DFT results

scalar-relativistic r2SCAN gives an isolated pair of neutral F and Si atoms (lowest electronic state found, spin-unrestricted) a net unpaired electron count at an internuclear distance of 0.1 Å of 3, a net unpaired electron count at an internuclear distance of 0.125 Å of 3, a net unpaired electron count at an internuclear distance of 0.15 Å of 1, a net unpaired electron count at an internuclear distance of 0.2 Å of 1, a net unpaired electron count at an internuclear distance of 0.25 Å of 1 and a net unpaired electron count at an internuclear distance of 0.3 Å of 1.